DFT results

Formula, Space group, System, Functional, Remark, Result
TiGeO4, No. 8, "neutral H in an interstitial position, 36-atom simulation cell", DFT-r2SCAN, -, total spin magnetic moment of the cell 1 Bohr magnetons; maximum local spin moment 0.201 Bohr magnetons
MgVGe, No. 129, "(1 0 0) face, film thickness 3.8 Å", AM05, doubtful: it includes the strain energy of another functional's geometry, surface energy per unit area 1.6 J/m^2
NbRh8, No. 139, "(0 0 1) face, film thickness 5.7 Å", DFT-PBEsol, -, D(E) averaged from about 0.2 eV below to about 0.2 eV above E_F 1.617 states/eV per atom
Ag3Au3Cu, Imm2, -, DFT-r2SCAN, -, ρ_calc 13.96 g/cm^3; mean nearest-neighbour (NN) spacing 2.797 Å; unit-cell edge length a 2.881 Å; unit cell dimension b 3.967 Å; c lattice constant 20.36 Å; mean bond length at the Ag site for 12-fold coordination 2.874 Å